P21/c HfO2(11-1) on Fm-3m TiN(100) by r2SCAN+rVV10 (remark: an idealized interface; this method failed its lab check) -> frozen-ion A/C of the interface 0.1 m²/F, EOT adder in the frozen-ion approximation 0.1 Å
Pnma LaScO3(100) on Im-3m W(110) by r2SCAN+rVV10 (remark: carriers leaked into the film; an idealized interface; this method failed its lab check) -> frozen-ion A/C of the interface -2.1 m²/F, EOT adder in the frozen-ion approximation -0.7 Å
Pmc21 AlGaN2(100) on P4/mmm TiAl(101) by r2SCAN+rVV10 (remark: an idealized interface; this method failed its lab check) -> frozen-ion A/C of the interface -1.0 m²/F, EOT adder in the frozen-ion approximation -0.4 Å
trigonal SiO₂(10-10) on top of RuAl(110) by r2SCAN+rVV10 (remark: an idealized interface; this method failed its lab check) -> frozen-ion A/C of the interface -2.6 m²/F, EOT adder in the frozen-ion approximation -0.9 Å
CaF₂(111) on top of HfSe₂ monolayer by r2SCAN+rVV10 (remark: an idealized interface; this method failed its lab check) -> frozen-ion A/C of the interface 8.8 m²/F, EOT adder in the frozen-ion approximation 3.0 Å
Fd-3m MgAl2O4(100) on Fm-3m Al(100) by r2SCAN+rVV10 (remark: an idealized interface; this method failed its lab check) -> frozen-ion A/C of the interface 1.7 m²/F, EOT adder in the frozen-ion approximation 0.6 Å
Ca(OH)₂(0001) on top of Ta(110) by r2SCAN+rVV10 (remark: an idealized interface; this method failed its lab check) -> frozen-ion A/C of the interface -2.5 m²/F, EOT adder in the frozen-ion approximation -0.9 Å
CaZrO₃(010) on top of Ag(100) by r2SCAN+rVV10 (remark: an idealized interface; this method failed its lab check) -> frozen-ion A/C of the interface -0.2 m²/F, EOT adder in the frozen-ion approximation -0.1 Å
AlN(10-10) on top of Ru(10-10) by r2SCAN+rVV10 (remark: an idealized interface; this method failed its lab check) -> frozen-ion A/C of the interface -2.1 m²/F, EOT adder in the frozen-ion approximation -0.7 Å
LaScO₃(100) on top of NiAl(110) by r2SCAN+rVV10 (remark: an idealized interface; this method failed its lab check) -> frozen-ion A/C of the interface 1.2 m²/F, EOT adder in the frozen-ion approximation 0.4 Å
LaOCl(001) on top of Ta(110) by r2SCAN+rVV10 (remark: an idealized interface; this method failed its lab check) -> frozen-ion A/C of the interface -2.6 m²/F, EOT adder in the frozen-ion approximation -0.9 Å
Mg(OH)₂(0001) on top of CoSi₂(111) by r2SCAN+rVV10 (remark: an idealized interface; this method failed its lab check) -> frozen-ion A/C of the interface 4.0 m²/F, EOT adder in the frozen-ion approximation 1.4 Å